Calculated properties

Task: estimate the PBEsol result for W3Ge2Si4 [C2/m].
Answer: mean density of states in a window of roughly ±0.4 eV centred on E_F 0.188 states/eV per atom

Task: estimate the LDA result for a neutral Se vacancy in PdSeS [P21/c] (24-atom cell).
Answer: theoretical energy of the lowest unoccupied state relative to the highest occupied state 0.000 eV